Calculated properties

At the r2SCAN+rVV10 level, a 4-atom Ta cluster on bare rutile TiO2(110) (lowest heaped or upright form) (remark: depends on the slab's thickness) shows a shortest Ta-Ta distance within the cluster of 2.56 Å, a shortest distance to a surface O atom of 2.06 Å, a net Bader charge on the cluster of 2.70 e, a net Hirshfeld spin moment on the cluster of 2.1 μB and an adhesion energy against the free cluster frozen in this shape (positive if bound) of 9.65 eV.

At the r2SCAN+rVV10 level, Ta ad-cluster of 2 atoms on Pt(111) (minimum-energy surface-parallel geometry) (remark: the program warned about an electronic state) shows a shortest Ta-Ta distance within the cluster of 3.19 Å, a shortest distance to a surface Pt atom of 2.34 Å, a net Bader charge on the cluster of 2.56 e, a net Hirshfeld spin moment on the cluster of 0.6 μB and an adhesion energy against the free cluster frozen in this shape (positive if bound) of 14.06 eV.